DFT results

CoNbS4, sheet, +1% uniaxial strain along a shortest lattice vector by DFT (PBE) -> in-plane strain perpendicular to the loading direction -0.208 %
Sn2S3Se, two-dimensional structure, uniaxially strained by +1.5% along a shortest lattice vector by r2SCAN meta-GGA -> in-plane strain perpendicular to the loading direction -0.375 %
PbSn3O4, sheet, -1.2% uniaxial strain along a shortest lattice vector by DFT (PBEsol) -> in-plane strain perpendicular to the loading direction 1.142 %
SnGeS2Se2, two-dimensional structure, uniaxially strained by -1% along a shortest lattice vector by r2SCAN meta-GGA -> in-plane strain perpendicular to the loading direction 0.258 %
HfNbS4, two-dimensional structure, uniaxially strained by +2.4% along a shortest lattice vector by DFT (PBEsol) -> in-plane strain perpendicular to the loading direction -0.469 %
WMoS4, two-dimensional structure, uniaxially strained by -1% along a shortest lattice vector by DFT (PBEsol) -> in-plane strain perpendicular to the loading direction 0.224 %
ZrSnSSe3, two-dimensional structure, uniaxially strained by +3.6% along a shortest lattice vector by DFT (PBE) -> in-plane strain perpendicular to the loading direction -1.512 %
Mo2SeS3, two-dimensional structure, uniaxially strained by -2.4% along a shortest lattice vector by DFT (PBEsol) -> in-plane strain perpendicular to the loading direction 0.523 %